Computed values

| formula | symmetry | system | functional | remark | work function Φ [eV] |
|---|---|---|---|---|---|
| manganese gallium silicide Mn₂Ga₂Si | - | (0001)-oriented slab, about 10 Å thick (on the ordered crystal's own axes), with Pb for the outermost Ga | vdW-DF-cx | - | 4.10 |
| scandium tin telluride ScSnTe | P4/nmm | (101) slab, 11.1 Å film | HSE06 | doubtful | 4.70 |
| strontium platinum copper silicide SrPt₂CuSi₂ | P3̄m1 | (101̄0) slab, 7.2 Å film | HSEsol | - | 4.35 |
| intermetallic IrRh₂In₄ | - | (101̄1)-oriented slab, about 8 Å thick (on the ordered crystal's own axes), with Al for the outermost In | HSE06 | - | 4.17 |
| nickel phosphide Ni₈P | I4/mmm | (101) slab, 9.4 Å film | WC | - | 4.63 |
| PuCl3 | - | S substituting for Cl (2-fold site) in a sheet, 1 in 24 | PBEsol | doubtful | 5.64 |
| intermetallic CaBi(110) surface | P4/mmm | 13.1 Å film | r2SCAN | - | 3.64 |
| Sn₃Si₆C(100) surface | Imm2 | 7.8 Å film | MS-B86bl | - | 4.34 |